Compound, Space group, System, Method, Result
In3AuAl3Ge2, P-62m, +1.2% biaxial strain in the (10-10) plane, r²SCAN+SOC, density of states within about 0.2 eV of the Fermi level 0.338 states/eV per atom
RuCu3Al6, P3m1, +1.2% shear strain between [1-100] and [0001], hybrid DFT (HSE06), density of states within about 0.2 eV of the Fermi level 0.168 states/eV per atom; energy relative to the unstrained cell 0.522 meV/atom; shear stress 0.916 GPa
ordered ZrS1.5Se0.5, Fmm2, at 12 GPa, rVV10, density of states within about 0.2 eV of the Fermi level 0.450 states/eV per atom
Cr3B4, Immm, at 12 GPa, rSCAN, density of states within about 0.2 eV of the Fermi level 0.574 states/eV per atom
Fe4NiGa2, R-3m, -0.75% biaxial strain in the (0001) plane, DFT (PBEsol), "density of states within about 0.2 eV of the Fermi level 0.438 states/eV per atom; spin polarisation near the Fermi level 15.82 %; largest spin moment on one atom 2.176 μB; mean in-plane stress, positive in tension -3.419 GPa"
PdPt4, C2/m, -, DFT (r2SCAN), density of states within about 0.2 eV of the Fermi level 1.757 states/eV per atom
ordered YAs0.5Sb0.5, P3m1, at 1.5 GPa, SOGGA, density of states within about 0.2 eV of the Fermi level 0.192 states/eV per atom
Nb2Ni2In, P4/mbm, -, DFT (PBEsol), density of states within about 0.2 eV of the Fermi level 0.867 states/eV per atom
In3Al2N4As, Imm2, +0.8% biaxial strain in the (001) plane, DFT (r2SCAN), "density of states within about 0.2 eV of the Fermi level 0.080 states/eV per atom; energy relative to the unstrained cell 0.908 meV/atom; mean in-plane stress, positive in tension 1.215 GPa"
Ni3In2Bi, P6/mmm, +2.25% biaxial strain in the (0001) plane, DFT (PBEsol), "density of states within about 0.2 eV of the Fermi level 0.722 states/eV per atom; energy relative to the unstrained cell 11.30 meV/atom; mean in-plane stress, positive in tension 4.523 GPa"
1T-NbS2, -, "+2.4% uniaxial strain along [1-100], other dimensions held", rev-vdW-DF2, "density of states within about 0.2 eV of the Fermi level 0.621 states/eV per atom; mean Fermi velocity 4.354 10⁵ m/s; energy relative to the unstrained cell 4.893 meV/atom; uniaxial stress, positive in tension 3.575 GPa"
ordered Mo2.5W0.5Ru2, P4/mmm, -, DFT (PBEsol), density of states within about 0.2 eV of the Fermi level 1.312 states/eV per atom